First-principles data

DFT-HSE06 gives Li_Al-Ti_Al in 2H-aluminum nitride (charge +1, spin 1, about C1 symmetry, nucleus: Al with 4 N at 1.87 to 1.89 Å, 4.61 Å from the atom with the most spin) (remark: the ground state is unsure; the isotropic part lacks core polarization) a ²⁷Al isotropic hyperfine coupling constant of -13.7 MHz and a ²⁷Al anisotropic hyperfine constant b (A∥ = a + 2b) of 0.65 MHz.